Formula, Symmetry, System, Method, Remark, Result, measured
AgCuHgGeS4, I-4, -2% strain applied along the [100] axis, hybrid DFT (HSE06), -, c 11.10 angstrom; volumetric mass density 5.514 g/cm³; nearest-neighbor distance averaged over all atoms 2.326 angstrom; minimum first-shell distance around S 2.233 angstrom; longest center-to-vertex distance in the S coordination polyhedron 2.578 angstrom; strain averaged over the two transverse directions 0.812 %, -
Y4PdAu2Zn, R-3m, +1% uniaxial strain along [11-20], DFT (r2SCAN), -, c 24.59 angstrom; volumetric mass density 8.453 g/cm³; nearest-neighbor distance averaged over all atoms 3.030 angstrom; minimum first-shell distance around Pd 3.003 angstrom; longest center-to-vertex distance in the Pd coordination polyhedron 3.085 angstrom; strain averaged over the two transverse directions -0.320 %, -
NbSe2, P63/mmc, +1.5% strain applied along the [1-100] axis, r2SCAN+D3(BJ), -, c 24.87 angstrom; volumetric mass density 6.358 g/cm³; nearest-neighbor distance averaged over all atoms 2.597 angstrom; minimum first-shell distance around Nb 2.596 angstrom; longest center-to-vertex distance in the Nb coordination polyhedron 2.610 angstrom; strain averaged over the two transverse directions -0.334 %, "unstrained NbSe2 (4H, P63/mmc): a = 3.44, c = 25.24 Å (phase reported at Nb excess x 0.05-0.17); unstrained NbSe2 (hexagonal, P63/mmc): density = 6.3 g/cm³ (298 K)"
Si2Te3, P-31m, -, r2SCAN+rVV10, doubtful: two programs disagree under rev-vdW-DF2, c 7.085 angstrom, -
Ni5GaP, P4/mmm, +0.8% isotropic strain within the (100) plane, DFT (r2SCAN), -, c 6.209 angstrom; volumetric mass density 8.244 g/cm³; nearest-neighbor distance averaged over all atoms 2.304 angstrom; minimum first-shell distance around P 2.209 angstrom; longest center-to-vertex distance in the P coordination polyhedron 2.228 angstrom; strain component in the direction normal to (100) -0.791 %, -
Pb3P2Se6, P-3, +1% uniaxial strain along [1-100], hybrid DFT (HSE06), -, c 6.748 angstrom; volumetric mass density 6.041 g/cm³; nearest-neighbor distance averaged over all atoms 2.489 angstrom; minimum first-shell distance around P 2.264 angstrom; longest center-to-vertex distance in the P coordination polyhedron 2.267 angstrom; strain averaged over the two transverse directions -0.391 %, -
FeCo5Li2, I4/mmm, -2.4% strain applied along the [100] axis, DFT-PBEsol, -, c 11.19 angstrom; volumetric mass density 7.046 g/cm³; nearest-neighbor distance averaged over all atoms 2.379 angstrom; minimum first-shell distance around Fe 2.367 angstrom; longest center-to-vertex distance in the Fe coordination polyhedron 2.395 angstrom; strain averaged over the two transverse directions 1.029 %, -
Ga2B2As3Sb, P3m1, -2% isotropic strain within the (10-10) plane, DFT (r2SCAN), -, c 12.46 angstrom; volumetric mass density 5.602 g/cm³; nearest-neighbor distance averaged over all atoms 2.213 angstrom; minimum first-shell distance around Sb 2.483 angstrom; longest center-to-vertex distance in the Sb coordination polyhedron 2.561 angstrom; strain component in the direction normal to (10-10) 1.409 %, -
In4BAs3Sb2, R3m, +1.5% isotropic strain within the (11-20) plane, DFT (r2SCAN), -, c 53.71 angstrom; volumetric mass density 5.503 g/cm³; nearest-neighbor distance averaged over all atoms 2.562 angstrom; minimum first-shell distance around Sb 2.300 angstrom; longest center-to-vertex distance in the Sb coordination polyhedron 2.881 angstrom; strain component in the direction normal to (11-20) -1.105 %, -
RbKCl2F12, R-3, +1% isotropic strain within the (11-20) plane, hybrid DFT (HSE06), -, c 14.95 angstrom; volumetric mass density 2.778 g/cm³; nearest-neighbor distance averaged over all atoms 1.924 angstrom; minimum first-shell distance around F 1.767 angstrom; longest center-to-vertex distance in the F coordination polyhedron 1.779 angstrom, -
Ga7AlTe3Se5, P3m1, +0.75% isotropic strain within the (0001) plane, r2SCAN+D3(BJ), doubtful, c 32.67 angstrom, -
Sc3N, R-3c, -0.5% isotropic strain within the (10-10) plane, DFT (r2SCAN), -, c 15.64 angstrom; volumetric mass density 3.412 g/cm³; nearest-neighbor distance averaged over all atoms 2.244 angstrom; minimum first-shell distance around N 2.241 angstrom; longest center-to-vertex distance in the N coordination polyhedron 2.253 angstrom; strain component in the direction normal to (10-10) 0.369 %, -